| Formula | Symmetry | Case | Method | Result |
|---|---|---|---|---|
| Y2RuFe3 | P63/mmc | - | GGA-PBEsol | electronic density of states near the Fermi level (within about 0.4 eV) 1.075 states/eV per atom; spin polarization near the Fermi level -18.21 %; G_H 42.85 GPa; aggregate Young's modulus Y (VRH) 115.4 GPa; elastic stiffness c11 185.5 GPa; elastic stiffness c12 90.63 GPa |
| epsilon-dititanium nitride | P4_2/mnm | Cd_Ti defect, 1 out of 16 | v2-sregTM | electronic density of states near the Fermi level (within about 0.4 eV) 0.558 states/eV per atom |
| trigonal NiPdK2H6 | P-3m1 | Cu_Ni defect, 1 out of 6 | HISS | electronic density of states near the Fermi level (within about 0.4 eV) 0.059 states/eV per atom |
| tetragonal Rh4ThB4 | P4_2/nmc | - | HSE | electronic density of states near the Fermi level (within about 0.4 eV) 0.295 states/eV per atom |
| Y4RuIr2 | R-3m | neutral H interstitial, 28-atom cell | GGA-PBEsol | electronic density of states near the Fermi level (within about 0.4 eV) 0.479 states/eV per atom |
| AlGeTe3 | - | 2D form | HSE | electronic density of states near the Fermi level (within about 0.4 eV) 0.340 states/eV per atom |
| orthorhombic Zn3PdSr4 | Pmm2 | neutral V_Sr defect (next to 4 Pd, 6 Sr and 3 Zn), 32 atoms/cell | HSE | electronic density of states near the Fermi level (within about 0.4 eV) 0.563 states/eV per atom |
| hexagonal Mo4WN5 | P-6m2 | - | SOGGA | electronic density of states near the Fermi level (within about 0.4 eV) 0.563 states/eV per atom |
| cubic InCu4Ca | F-43m | Zr_Ca defect, 1 out of 4 | HSE | electronic density of states near the Fermi level (within about 0.4 eV) 0.280 states/eV per atom |
| tetragonal Ag2PO4 | I4/mmm | - | mBEEF | electronic density of states near the Fermi level (within about 0.4 eV) 0.395 states/eV per atom |
| tetragonal Y8Ge5Te | I-4 | Sb_Ge defect (site 1 of 2), 1 out of 10 | r²SCAN | electronic density of states near the Fermi level (within about 0.4 eV) 0.706 states/eV per atom |
| tetragonal Ir4Sc2Mg2B | I4/mmm | - | HSEsol | electronic density of states near the Fermi level (within about 0.4 eV) 0.188 states/eV per atom |
| trigonal Hf4S2Se5Te | P3m1 | neutral Se_S defect (site 2 of 2), 48 atoms/cell | rev-vdW-DF2 | electronic density of states near the Fermi level (within about 0.4 eV) 0.155 states/eV per atom |
| pyrite-type palladium diselenide | - | - | LDA | electronic density of states near the Fermi level (within about 0.4 eV) 0.552 states/eV per atom |
| mitrofanovite Pt3Te4 | - | Pd_Pt defect (next to 6 Te), x_Pd = 8.33% | r2SCAN+D3(BJ) | electronic density of states near the Fermi level (within about 0.4 eV) 0.323 states/eV per atom |
| cubic ZnNiCoGe | F-43m | neutral Ge_Co defect, 32 atoms/cell | r2SCAN+rVV10 | electronic density of states near the Fermi level (within about 0.4 eV) 0.345 states/eV per atom; spin polarization near the Fermi level -12.44 %; maximum atom-resolved spin moment 1.225 μB |